Simulation summary

Within DFT (PBEsol), Cu randomly substituted for W in W [Im-3m] (c = 6.0/100 per lattice site) is found to have a smallest nearest-neighbour separation between copper atoms of 2.58 Å, a smallest separation between any copper atom and its nearest tungsten neighbour of 2.65 Å and a smallest nearest-neighbour separation between tungsten atoms of 2.65 Å.
Within DFT (PBEsol), Cu randomly substituted for Ni in Al1 Ni1 [Pm-3m] (50% of Ni sites, equivalent to 25.0 per 100 total lattice sites) is found to have a smallest nearest-neighbour separation between copper atoms of 2.81 Å, a smallest separation between any copper atom and its nearest nickel neighbour of 2.81 Å, a smallest separation between any copper atom and its nearest aluminum neighbour of 2.47 Å, a smallest nearest-neighbour separation between nickel atoms of 2.86 Å, a smallest separation between any nickel atom and its nearest aluminum neighbour of 2.43 Å and a smallest nearest-neighbour separation between aluminum atoms of 2.73 Å.